Ba3SiO5 [I4/mcm, #140]
functional: r²SCAN
total magnetic moment per atom: 0.00 μ_B/atom

CdI2-type PtO2
functional: r2SCAN+rVV10
total magnetic moment per atom: 0.00 μ_B/atom

TlAlS2 [C2/c, #15]
functional: HSE06
total magnetic moment per atom: 0.00 μ_B/atom

PbZn26OS26 [P1]
functional: r²SCAN
total magnetic moment per atom: 0.00 μ_B/atom

WMoC2 [Imm2, #44]
functional: r²SCAN
total magnetic moment per atom: 0.00 μ_B/atom

Ba3CaTe2S3 [P63/mcm, #193]
functional: r²SCAN
total magnetic moment per atom: 0.00 μ_B/atom

Sc2TeO6 [P321, #150]
functional: r²SCAN
total magnetic moment per atom: 0.00 μ_B/atom

AlTe2 [C2/m]
functional: optB88-vdW
total magnetic moment per atom: 0.00 μ_B/atom

LaLuO3 [R3c, #161]
functional: r²SCAN
total magnetic moment per atom: 0.00 μ_B/atom

CaGe2P2 [R-3m, #166]
functional: r2SCAN+rVV10
total magnetic moment per atom: 0.00 μ_B/atom

YPdBi [P4/nmm, #129]
functional: r2SCAN+rVV10
total magnetic moment per atom: 0.00 μ_B/atom

Ba2ScGaO5 [Cmcm, #63]
functional: r²SCAN
total magnetic moment per atom: 0.00 μ_B/atom

Pb3Cu2Si2S8 [C2, #5]
functional: r2SCAN+rVV10
total magnetic moment per atom: 0.00 μ_B/atom

Hg4OF6 [P42/nmc]
functional: r²SCAN
total magnetic moment per atom: 0.00 μ_B/atom

SrCeN2 [R-3m, #166]
functional: r²SCAN
total magnetic moment per atom: 0.00 μ_B/atom

BaCaSi [Pnma, #62]
functional: r²SCAN
total magnetic moment per atom: 0.00 μ_B/atom

ThSiSe [I4/mmm, #139]
functional: r²SCAN
total magnetic moment per atom: 0.00 μ_B/atom

BaAg2Ge2 [I4/mmm]
functional: PBE
total magnetic moment per atom: 0.00 μ_B/atom

ScGeO2N [P63/mmc, #194]
functional: HSE06
total magnetic moment per atom: 0.00 μ_B/atom

Cd2OCl2 [P-3m1]
functional: r2SCAN+rVV10
total magnetic moment per atom: 0.00 μ_B/atom

Re51Sn [P-6]
functional: PBEsol
total magnetic moment per atom: 0.00 μ_B/atom

TmRh3B2 [P6/mmm, #191]
functional: r²SCAN
remark: 4f moments left out
total magnetic moment per atom: 0.00 μ_B/atom

Na5AuO2Se [P4/mmm]
functional: r2SCAN+rVV10
total magnetic moment per atom: 0.00 μ_B/atom

Ba2LuCu3O6 [P4/mmm]
functional: r²SCAN
total magnetic moment per atom: 0.00 μ_B/atom